Simulation summary

crystal; system; theory; remark; result
cluster of 6 titanium atoms on adsorbate-free CoSi2(111) whose surface is a Si-Co-Si trilayer; most stable isomer lying flat on the surface; r2SCAN+rVV10; "the flat form may be barely stable, or a saddle; the flat form isn't level"; "min. d(Ti–Ti), intracluster 2.73 Å; min. distance to a surface cobalt atom 2.33 Å; net atomic charge summed over the cluster, Bader method 5.36 e; total Hirshfeld spin moment of the cluster 3.7 μB; cluster/support interaction energy with the isolated cluster kept at its adsorbed geometry (positive for attraction) 23.22 eV"
a 6-atom Ti cluster on bare rutile TiO2(110); lowest heaped or upright form; r2SCAN+rVV10; depends on the slab's thickness; "min. d(Ti–Ti), intracluster 2.57 Å; min. distance to a surface oxygen atom 1.84 Å; net atomic charge summed over the cluster, Bader method 5.12 e; total Hirshfeld spin moment of the cluster 3.3 μB; cluster/support interaction energy with the isolated cluster kept at its adsorbed geometry (positive for attraction) 18.00 eV"